Simulation summary

Calculations on the (110) surface of intermetallic Sc₃Ir₂Zn (P4/mmm, #123) (d_slab = 6.7 Å) with r2SCAN yield a work function Φ of 3.88 eV.
With PBEsol, we obtain for the Sn_Ge defect (site 2 of 4) in tantalum vanadium germanide (Ta₅V₅Ge₆) (Amm2, #38) (substituted fraction x = 1/12) a substitutional energy of 1.59 eV.
With r2SCAN, we obtain for intermetallic Ni₃Ag₃Sn₂ (R3̄m, #166) an electronic density of states near the Fermi level (within about 0.2 eV) of 0.399 states/eV per atom.
With SevenNet-0+D3(BJ) (machine-learned potential), we obtain for the Sn_Sb defect (site 1 of 3) in SbTe (P3̄m1, #164) (substituted fraction x = 1/24) a substitutional energy of -0.35 eV.
Calculations on intermetallic Mn₂In₃ (P4/m, #83) with r2SCAN (remark: not the ground state) yield a cell length a of 6.915 angstrom, a cell parameter along the c axis of 4.243 angstrom, a ρ_calc of 7.437 g cm⁻³, an average nearest-neighbor distance of 2.992 angstrom and a mean separation ⟨d⟩ between manganese and its 12 closest neighbors of 3.054 angstrom.
When undoped Pb3O4 (red lead, P42/mbc) is measured, the band gap is 2.25 eV. With LDA, we obtain for the Sb_Pb defect (6-fold site) in minium (Pb₃O₄) (substituted fraction x = 1/12) a calculated width of the largest electronic gap close to EF of 0.713 eV and a calculated HOMO-LUMO energy gap ΔEHL of 0.000 eV.
With TM, we obtain for the neutral Mg_Ru defect in intermetallic Mg₃Y₄Ru₂ (P2/m, #10) (36-atom host supercell) an electronic density of states near the Fermi level (within about 0.4 eV) of 0.837 states/eV per atom.
With v2-sregTM, we obtain for Zr₄GeSi (P4/mcc, #124) an electronic density of states near the Fermi level (within about 0.4 eV) of 0.578 states/eV per atom.